Simulation summary

| formula | theory | ΔE_seg (bulk reference) [eV] | change in n-type Schottky barrier height [eV] |
|---|---|---|---|
| P for Si in plane 1 (site 3, with 4 Ti and 2 Si as neighbours) at a contact of amorphous Ti0.50(Si,Ge)0.50 on Si0.5Ge0.5, sample 6 | HSE06 (VASP, unrelaxed, k points: 2) | -1.51 | -0.082 |